First-principles data

near-interface O vacancy in GeO2/Ge(001), 2.7 Å deep in the a-GeO2 layer measured from interface 1, bonded to 2 Ge; HISS (remark: one site in one model; includes a wider rearrangement of the stack; the carrier is trapped on other atoms nearby; its rebonding leaves an atom further out short of a bond; not converged with the cell's size; a charge may be bound only by the small cell; the same calculation in HSE06 missed its lab check); U_eff (q = -1): -0.74 eV
interstitial C near the interface of SiO2 on 4H-SiC(11-20), 0.7 Å into the amorphous SiO2 from interface 2, bonded to 1 C + 1 O at charge +2, bonded to 1 C + 1 O + 1 Si at charge -2; HSE06 (remark: one site in one model; a metastable level; this method missed its lab check); E(+1/0) − EV, with EV of amorphous SiO2: 2.46 eV; energy from the +1/0 transition level up to the amorphous SiO2 CBM: 5.01 eV
BaZrO3-based perovskite alloy with 1 In on the Zr sublattice and 1 F on the O sublattice per 8 formula units, configuration: lowest-energy found, stress: none, space group: Pm, axes: pseudocubic (a ≤ b ≤ c); LDA (remark: the same calculation in r2SCAN+rVV10 missed its lab check; the cell is polar, so this may be a frozen ferroelectric's response); ω_soft (E ∥ a): 115 cm^-1; soft-mode frequency along the b axis: 103 cm^-1; frequency of the soft mode polarized along c: 129 cm^-1; fractional soft-mode contribution to ε_ion along a: 0.39; proportion of the ionic dielectric response along b arising from the soft phonon: 0.39; fractional soft-mode contribution to ε_ion along c: 0.30
otherwise H-passivated (110) surface of Si, band of the Si-H stretch of SiH bonded to Ge and two Si (one mode per cell) beside the reacting site before the step Si2H6(g) → Si2H5* + H* (at two bonded surface atoms (bare Si and bare Ge)), cell area 1.3 nm²; rev-vdW-DF2; band position (harmonic approximation): 2050 cm^-1
pristine (0001) facet of β-phase Si3N4, N atom (bonded to 2 C and Sn, and to Si of the surface; one of 2 alike) of intact adsorbed Sn(NMe2)4, surface concentration Γ = 0.67 nm⁻²; r2SCAN ΔSCF on r2SCAN+rVV10 geometries (remark: its lab check passed, but had no case like this; the surface is metastable, as it has a lower form); EB(N 1s) (adsorbate-free surface E_vac = 0, calibrated to one experimental line): 405.04 eV; N 1s core-level shift with respect to the substrate line: 2.40 eV; N 1s core-level shift excluding final-state screening, relative to the same line of the substrate: 2.47 eV; final-state contribution to the N 1s core-level shift relative to the substrate peak: -0.07 eV
Si dangling bond with three N back-bonds and added SH near the Si3N4 interface on the polar faces of GaN, 5.1 Å inside the a-Si3N4 layer, measured from interface 2 with the N-face (000-1) of GaN; HISS (remark: one site in one model; shallow levels aren't counted; a lower structure may be missing; the passivant also bonds to other atoms; its rebonding leaves an atom further out short of a bond; its depth differs with its charge); thermodynamically stable charge state for EF at the GaN valence band maximum: 2 e; stable charge q at the GaN conduction-band edge Fermi level position: 0.00 e
SiO2 on Si(001), Si dangling bond (backed by three Si, a centre of the Pb family) near the interface, 0.9 Å into the Si from interface 1, total charge 0, reaction: Si-F + H2O → Si-OH + HF; HSE06 (remark: one path at one site in one model; not checked against measurements); TS energy vs. isolated neutral passivated site + H2O(g): 1.33 eV
Si DB (N_3 back-bonds) with added S near the SiO2/Si3N4 interface, at a depth of 6.8 Å in amorphous Si3N4 from interface 1; TASK (remark: one site in one model; one charge is only metastable; the glass itself may hold the carrier; a lower structure may be missing; the passivant also bonds to other atoms; the passivant doesn't stay bonded at the defect; the defect moves or rebonds away from this site; its rebonding leaves an atom further out short of a bond; the same calculation in HSE06 missed its lab check); E(+3/+1) − EV, with EV of amorphous Si3N4: -0.38 eV
MgO(100) after 0.7 per nm² O-to-2 F replacements on the bare surface, recoil ejection of MgF2 from the surface, kick along the outward normal to the entire MgF2 group with the ligands it shares with neighbours, 4 Mg–O and 5 F–Mg surface bonds, Mg 1.41 Å beneath the top atom, cell area 1.41 nm², 0 K; r2SCAN; average Mg-O bond length to the surface before the kick: 2.17 Å; average F-Mg bond length to the surface before the kick: 2.10 Å; average length of the Mg-F bonds within the group before the kick: 2.20 Å; sum of Bader charges over the group's atoms prior to recoil: -0.11 e; Bader charge on the kicked Mg atom before the kick: 1.70 e; avg. Bader charge (bonded Mg neighbors, pre-kick): 1.68 e
a-InGaO (In:Ga = 3:1), O atom (bonded to 3 In and 1 Ga at 2.03 to 2.40 Å), no defects, quench #5; LAK on r2SCAN geometries (remark: such values missed their lab check; a learned potential made the glass); C_Q(¹⁷O): -2.73 MHz
InGaZnO4 with an amorphous structure, In atom (bonded to 4 O and 1 H; to 5 O without the defect; 1.67 Å from the defect) at an O vacancy holding one H (charge -1; as H on metal; the missing O was bonded to 3 In and 1 Zn; nearest metals In at 1.7 Å, Zn at 1.7 Å, In at 2.1 Å, In at 2.5 Å and Ga at 3.6 Å); r2SCAN (remark: such values missed their lab check, which had only other elements; a learned potential made the glass; it may ionize in a larger cell; metals trap two of the electrons, and in HSE06 such forms are almost never as stable as charge +1); ¹¹⁵In quadrupole coupling C_Q (eQV_zz/h): -187 MHz; asymmetry ηQ of the quadrupole coupling tensor: 0.86
the reaction Al(CH3)3* → Al(CH3)2* + CH3* on Mo(321) precovered with 3.0 (CH3)3CN per nm², 1.67 nm² cell; harmonic transition-state theory on rev-vdW-DF2 (remark: this method missed its lab check on clean surfaces' barriers; it may split as it lands; the layer has a lower arrangement that the search missed; the layer rearranges into a higher form than its reference, and a lower one may exist; the search may have missed a lower arrangement of the layer; may be too fast, as any rise to the separated fragments isn't counted); log10 of the forward rate coefficient in s⁻¹ at 200 °C: 10.5; log10 of the forward rate coefficient in s⁻¹ at 300 °C: 10.9; log10 of the forward rate coefficient in s⁻¹ at 400 °C: 11.2
ordered Hf0.5Zr0.5O2 [Pc], (Sr_Hf–Sc_Hf) defect complex, polar orthorhombic phase, Hf and Zr in alternate (001) planes, charge 0, spin 1/2, about C1 symmetry, nucleus: O with 1 O at 2.08 Å, 2 Zr at 2.19 to 2.32 Å and 2 Hf at 2.20 to 2.25 Å, 2.08 Å from the atom with the most spin; r2SCAN on HSE06 geometries (remark: a lower, rearranged state exists; in a test radical the isotropic part was over 25% off the all-electron value); ¹⁷O A_iso: -85.4 MHz; axial component of the ¹⁷O hyperfine tensor, (A∥ − A_iso)/2: -56.7 MHz
adsorbed Ta6 cluster on an α-cristobalite SiO2(101) slab with areal densities of 2.4 nm⁻² for OSi(CH3)3 and 2.4 nm⁻² for OH, most stable three-dimensional or standing geometry; r2SCAN+rVV10 (remark: may include a change of the surface itself; an atom lies within the surface); minimum intra-cluster Ta-Ta bond length: 2.54 Å; shortest bond length to surface O: 2.11 Å; total Bader charge of the cluster: 1.43 e; net Hirshfeld spin moment of the cluster: 0.1 μB; cluster–support adhesion energy, E_adh (gas-phase cluster fixed in the adsorbed geometry as reference, positive for binding): 2.68 eV
bare CoSi2(111), ending in a Si-Co-Si trilayer, Si atom (bonded to 3 H and N) of intact adsorbed SiH3(NMe2), coverage 0.91 per nm²; RPBE ΔSCF on r2SCAN+rVV10 geometries (remark: not checked against measurements; at best metastable, as a reacted form is lower); core-level Si 2p3/2 binding-energy shift (relative to Si bonded to 3 H and N in gaseous SiH3(NMe2), after adding the adsorbate-free surface's work function): -0.32 eV
the aqueous cleavage of the Si-Cl bond of Si(SiH3)3-Cl (a cluster model of silicon after a halogen's etch) by HF2⁻, 4 further explicit waters, etchant at 1 mol/L, associative path; ωB97M-V/C-PCM//B3LYP-D4 (remark: this method missed its lab check); relative Gibbs energy of the pre-reactive complex (25 °C, separated reactants as zero): 20.2 kJ/mol; Gibbs free energy of the intermediate (adduct) relative to the separated reactants at 25 °C: -20.7 kJ/mol; free energy of the product complex with respect to the isolated reactants at 25 °C: -29.8 kJ/mol